Computed values

r2SCAN predicts that the (001) surface of Ir3Co4 (space group P-1) (11.6 Å film) has an electronic DOS in a window of about ±0.2 eV centered on the Fermi energy of 1.188 states/eV per atom, a spin polarization near the Fermi level of -24.81 % and a largest local magnetic moment (spin contribution) of 2.030 Bohr magnetons.

PBEsol+SOC gives monoclinic Eu₂SiS₄ (space group P2₁/m) (remark: doubtful) a largest local magnetic moment (spin contribution) of 6.607 Bohr magnetons and a maximum absolute local orbital moment of 0.191 Bohr magnetons.

vdW-DF2 gives Na_Hg in tetragonal AgCuHgGeTe₄ (space group I4̄) (1/5 substitution) a substitution energy E_sub of -1.33 eV.

HSEsol gives the (010) surface of Mn2ZrWO8 (space group Cmmm) (3.5 Å film) (remark: not the ground state) an EA of 5.48 eV.

rev-vdW-DF2 predicts that tetragonal BaPdGeSi₂ (space group I4mm) has a bulk elastic modulus of 74 GPa.

PBEsol predicts that a (110)-oriented surface of cubic TaW₂Mo (space group Fm3̄m) (film 9.0 angstroms in thickness) has a vacuum work function of 4.76 eV.

r2SCAN predicts that a neutral As vacancy (site 2 of 3) in GaAlBAs3 (space group Cm) (36-atom cell) has a calculated widest band gap in the vicinity of the Fermi level of 0.374 eV and a calculated gap between the highest occupied and lowest unoccupied levels of 0.000 eV.

PET-MAD-S 1.6 (machine-learned potential) gives a (112̄0)-oriented surface of rhombohedral KLaS₂ (space group R3̄m) (film 10.6 angstroms in thickness) a surface formation energy of 0.77 J m⁻².

mBEEF gives Rbᵢ⁰ in cubic Rb₂SeCl₆ (space group Fm3̄m) (36 atoms/cell) (remark: doubtful: a missing or small moment may come from starting with too little spin, or none) a net magnetic moment of the simulation cell (spin only) of 0.002 Bohr magnetons and a largest local magnetic moment (spin contribution) of 0.001 Bohr magnetons.

MS-B86bl gives Pb_As (site 1 of 4) in anorpiment (As₂S₃) (space group P1̄) (1/16 substitution) (remark: doubtful: it includes the strain energy of another functional's geometry) a substitution energy E_sub of 0.62 eV.

r2SCAN predicts that Ir_Cu in cubic Mg₂NiCu (space group Fm3̄m) (1/8 substitution) has a substitution energy E_sub of -0.80 eV.

TASK gives a (311)-oriented surface of cubic MoO₂ (space group Fm3̄m) (film 8.9 angstroms in thickness) a largest local magnetic moment (spin contribution) of 1.988 Bohr magnetons.

HSE06 predicts that a (101̄0)-oriented surface of hexagonal CaBi (space group P6₃/mmc) (film 8.4 angstroms in thickness) has an E_vac − E_VBM of 2.94 eV.

HISS predicts that a (110)-oriented surface of monoclinic RbTlS (space group C2/m) (film 8.4 angstroms in thickness) has an EA of 2.07 eV.

LDA gives V_Ti⁰ in orthorhombic CdTiO₃ (space group Pmc2₁) (40-atom cell, chemical potentials of the pure elements) (remark: doubtful: it includes the strain energy of another functional's geometry) an E_form of 15.78 eV.

PET-OMat-S (machine-learned potential) gives a neutral Rb vacancy (11-fold site) in Rb2CoI4 (space group P21/m) (28-atom cell, from the pure elements) an E_form of 3.10 eV.

HSE06+D3(BJ) predicts that Zr2SeTe3 (space group Pm) has an electronic DOS in a window of about ±0.2 eV centered on the Fermi energy of 0.070 states/eV per atom.

LDA predicts that a (101̄0)-oriented surface of trigonal LaVN₂ (space group P3₁21) (film 6.4 angstroms in thickness) has a vacuum work function of 3.73 eV.

optB88-vdW predicts that a (100)-oriented surface of orthorhombic K₂PdS₂ (space group Immm) (film 9.0 angstroms in thickness) (remark: doubtful: it includes the strain energy of another functional's geometry) has a surface formation energy of 1.02 J m⁻².

PET-OMat-S (machine-learned potential) gives orthorhombic Sr₂PdAuZn₂ (space group Pmc2₁) an isotropic aggregate V_S of 1.599 km/s and a Debye temperature from elastic constants of 185.9 K.

r2SCAN predicts that the (100) surface of In2GaP2Sb (space group I-4m2) (4.2 Å film) has a calculated energy gap of 0.77 eV.

PBE0 gives triclinic In₆TiGa₁₁Sb₁₈ (space group P1) a calculated widest band gap in the vicinity of the Fermi level of 1.330 eV, a calculated gap between the highest occupied and lowest unoccupied levels of 1.330 eV and a largest local magnetic moment (spin contribution) of 0.977 Bohr magnetons.

HSE06 gives a (010)-oriented surface of monoclinic Mg₃SeTe₂ (space group Cc) (film 13.3 angstroms in thickness) a calculated energy gap of 3.26 eV.

vdW-DF2 gives a neutral Sc vacancy (next to 3 As, 2 Ge and 10 Sc) in Sc10Ge3As3 (space group P-62m) (32-atom cell) an electronic DOS in a window of about ±0.4 eV centered on the Fermi energy of 0.787 states/eV per atom.

rVV10 predicts that orthorhombic WTe₂ (space group Pnma) has an electronic DOS in a window of about ±0.4 eV centered on the Fermi energy of 0.287 states/eV per atom.

r2SCAN gives HfTa5C6 (space group P-3m1) an a of 3.175 Å and a unit-cell edge length c of 15.54 Å.

PBEsol predicts that Ni_Pd (site 2 of 5) in tetragonal Pd₁₂AuBi₃ (space group P4/mmm) (1/24 substitution) has an electronic DOS in a window of about ±0.4 eV centered on the Fermi energy of 0.550 states/eV per atom.

HSE06 predicts that Cu substituting for Cr (12-fold site) in Cr (space group Pm-3n) (1 in 32) has a substitution energy E_sub of 1.18 eV.

TASK gives the (100) surface of CsNaPo (space group P4/nmm) (13.4 Å film) an EA of 0.37 eV.

PET-OMAD-S (machine-learned potential) gives C substituting for N (site 3 of 5) in Ga7AlN5As3 (space group P1) (1 in 10) a substitution energy E_sub of 1.38 eV.

r2SCAN gives the (001) surface of NbNi3 (space group Pmmn) (9.0 Å film) an electronic DOS in a window of about ±0.2 eV centered on the Fermi energy of 0.652 states/eV per atom.

HSEsol gives a (110)-cut slab of MgTiCuIn (thickness of about 11 Å, with substitution of the outermost In by Sn) a net magnetization of 0.32 μ_B/atom.